When the (11-20) surface of CsKZn2As2 [P-3m1] (4.2 Å film) is calculated with HSE12, the EA is 1.4 eV.

When the (10-10) surface plane of CuMgAs [P63mc, no. 186] (7.1 Å thick film) is calculated with r2SCAN, the EA is 4.2 eV.

When a sheet of TaS2H [R3m] (2 layers) is calculated with r²SCAN+D3(BJ), the EA is 4.1 eV.

When the (010) surface plane of ordered Hg0.2Zn0.8S0.4Te0.6 [Cm, no. 8] (6.2 Å thick film) is calculated with HISS+SOC, the EA is 3.3 eV.

When the (10-10) surface of MgZn5Se4Te2 [P31m] (12.4 Å film) is calculated with PBEsol, the EA is 3.7 eV.

We ran PBEsol on the (110) surface plane of Ag3KTe2 [C2/m, no. 12] (4.3 Å thick film) and found that its EA is 2.7 eV.

We ran HSE12+SOC on a 2D sheet of SbSeCl [R-3m, no. 166] (3L) (remark: doubtful) and found that its EA is 5.3 eV.

We ran HSE06 on the (110) surface of CsYHgSe3 [Cmcm] (4.1 Å film) and found that its EA is 2.7 eV.

We ran HSEsol on a (001)-cut slab of sodium monophosphide (approximately 10 Å thick) and found that its EA is 1.2 eV.

When the (001) surface plane of radium telluride [Fm-3m, no. 225] (10.7 Å thick film) is calculated with PBEsol, the EA is 2.5 eV.

We ran HSE06 on the (100) surface plane of Al2CuAgSe4 [I-42m, no. 121] (8.4 Å thick film) and found that its EA is 4.7 eV.

We ran PBEsol on the (010) surface plane of Cd2BeMgTe4 [Cm, no. 8] (4.4 Å thick film) and found that its EA is 3.2 eV.

When the (100) surface plane of CaSrGe [P4/nmm, no. 129] (17.1 Å thick film) is calculated with PBEsol+D3(BJ), the EA is 2.7 eV.

We ran r2SCAN on the (110) surface plane of TlThTe2Br [P21/m, no. 11] (8.0 Å thick film) and found that its EA is 4.0 eV.

When a 2D sheet of PtSnZrS6 [Cm, no. 8] (1-layer-thick film) is calculated with HSE06, the EA is 4.9 eV.

When the (11-20) surface of SrSnS3 [R-3] (13.6 Å film) is calculated with HSE06, the EA is 4.2 eV.